Calculated properties

- baddeleyite-type HfO2, manganese on the hafnium site, charge -2, spin 5/2, about C1 symmetry, nucleus: Hf with 7 O at 1.96 to 2.28 Å, 3.83 Å from the atom with the most spin: PBEsol on HSE06 geometries net spin within the atom's Voronoi cell 0.015 electrons
- diamond cubic Si in Fd-3m, interstitial Sc, charge +2, spin 1/2, about C3v symmetry, nucleus: Si with 4 Si at 2.35 to 2.47 Å and 1 Sc at 2.77 Å, 2.77 Å from the atom with the most spin, mean of 3 alike: DD-PBE0 on HSE06 geometries net spin within the atom's Voronoi cell 0.025 electrons
- alpha-quartz SiO2 in P3221, Cr on Si's site, charge -2, spin 2, about C2 symmetry, nucleus: Cr with 4 O at 1.97 to 1.98 Å, part of the defect and with the most spin: DD-PBE0 on HSE06 geometries net spin within the atom's Voronoi cell 3.713 electrons
- α-Al2O3 in R-3c, C on Al's site next to N on O's site, charge -1, spin 1/2, about C1 symmetry, nucleus: Al with 5 O at 1.87 to 1.99 Å and 1 N at 2.01 Å, 2.87 Å from the atom with the most spin: HSE06 (remark: this charge is never the stable one) net spin within the atom's Voronoi cell 0.013 electrons, l = 0 projected spin population in the atom's PAW sphere 0.004 electrons, p-projected spin magnetization within the atom's PAW sphere 0.006 electrons, d-projected spin magnetization within the atom's PAW sphere 0.002 electrons
- β-Si3N4 in P63/m, Ga on Si's site, charge 0, spin 1/2, about Cs symmetry, nucleus: Si with 4 N at 1.69 to 1.75 Å, 4.45 Å from the atom with the most spin, mean of 2 alike: DD-PBE0 on HSE06 geometries net spin within the atom's Voronoi cell 0.000 electrons
- zinc-blende Si0.5Ge0.5 in F-43m, complex formed by a silicon vacancy and boron on the germanium site, an ordered alloy, charge -1, spin 1, about C3v symmetry, nucleus: Si with 4 Ge at 2.40 to 2.41 Å, 6.17 Å from the atom with the most spin, mean of 3 alike: r²SCAN on HSE06 geometries (remark: the ground state is unsure) net spin within the atom's Voronoi cell 0.012 electrons
- 4H-SiC in P63mc, As on Si's site next to N on C's site, 4H polytype, charge +1, spin 1/2, on the hexagonal site of C and the quasi-cubic site of Si, about Cs symmetry, nucleus: Si with 4 C at 1.88 Å, 3.03 Å from the atom with the most spin: PBEsol on HSE06 geometries net spin within the atom's Voronoi cell 0.023 electrons
- HfZrO4 in Pc, Ti on Hf's site, polar orthorhombic phase, Hf and Zr in alternate (001) planes, charge -2, spin 1, about C1 symmetry, nucleus: Hf with 7 O at 2.06 to 2.29 Å, 3.53 Å from the atom with the most spin: DD-PBE0 on HSE06 geometries net spin within the atom's Voronoi cell 0.002 electrons
- zinc-blende InP in F-43m, indium self-interstitial, charge +2, spin 1/2, about Td symmetry, nucleus: P with 4 In at 2.54 to 2.57 Å, 6.46 Å from the atom with the most spin, mean of 12 alike: PBEsol on HSE06 geometries net spin within the atom's Voronoi cell 0.013 electrons
- orthorhombic N2 O1 Si2 in Cmc2_1, silicon–nitrogen divacancy, charge 0, spin 1/2, about C1 symmetry, nucleus: Si with 1 O at 1.62 Å and 3 N at 1.72 to 1.74 Å, 4.26 Å from the atom with the most spin: r²SCAN on HSE06 geometries net spin within the atom's Voronoi cell 0.000 electrons
- rock-salt MgO, oxygen self-interstitial, charge +1, spin 1/2, about C2h symmetry, nucleus: O with 1 O at 1.32 Å and 3 Mg at 1.95 to 2.12 Å, part of the defect and with the most spin, mean of 2 alike: r²SCAN on HSE06 geometries net spin within the atom's Voronoi cell 0.322 electrons
- diamond-cubic Ge, germanium self-interstitial, at the measured lattice, charge +1, spin 1/2, about Cs symmetry, nucleus: Ge with 4 Ge at 2.41 to 2.45 Å, 2.41 Å from the atom with the most spin: PBEsol on HSE06 geometries (remark: this charge is never the stable one) net spin within the atom's Voronoi cell 0.047 electrons
- cubic Y2O3 in Ia-3, vacancy of Y, charge 0, spin 1/2, on the Y site with 6 O at a mean 2.28 Å, about C2 symmetry, nucleus: Y with 6 O at 2.19 to 2.61 Å, 2.61 Å from the atom with the most spin, mean of 2 alike: HSE06 net spin within the atom's Voronoi cell -0.001 electrons, d-projected spin magnetization within the atom's PAW sphere -0.001 electrons
- monoclinic Ga1 In1 O4 Zn1 in P2/m, fluorine interstitial, Ga and Zn ordered in rows, charge +2, spin 3/2, about Cs symmetry, nucleus: In with 6 O at 2.14 to 2.25 Å, 6.61 Å from the atom with the most spin, mean of 2 alike: HSE06 net spin within the atom's Voronoi cell -0.001 electrons
- hexagonal La2O3 in P-3m1, oxygen vacancy, charge -1, spin 1/2, on the O site with 6 La at a mean 2.73 Å, about C3v symmetry, nucleus: La with 7 O at 2.31 to 2.75 Å, 3.98 Å from the atom with the most spin, mean of 3 alike: DD-PBE0 on HSE06 geometries (remark: this charge is never the stable one; the defect's images may have set the spin's place) net spin within the atom's Voronoi cell 0.005 electrons
- zinc-blende GaAs in F-43m, vacancy of Ga, charge 0, spin 3/2, about C3v symmetry, nucleus: Ga with 4 As at 2.45 to 2.47 Å, 4.63 Å from the atom with the most spin, mean of 6 alike: PBEsol on HSE06 geometries (remark: not a gapped ground state in this method) net spin within the atom's Voronoi cell 0.023 electrons